Compound	Space group	Theory	Result
LaScTe$_{2}$	#160	r²SCAN+rVV10	shortest Sc–Te bond length 2.89 Å; shortest La–Te bond length 3.21 Å
SrPtSn3	I4mm	r²SCAN	volume per atom 26 Å³ per atom